Computed values

At the HSE06 ΔSCF on r²SCAN geometries level, a Sc$_{\mathrm{Hf}}$-Sn$_{\mathrm{Hf}}$ pair in baddeleyite-type HfO$_{2}$ (charge -1, atom: Sn with 7 O at 2.03 to 2.41 Å, part of the defect) (remark: such values missed their lab check, which had only other elements) shows a Sn 3d core-level binding energy shift relative to substitutional Sn on the Hf site in charge state 0 of -0.20 eV.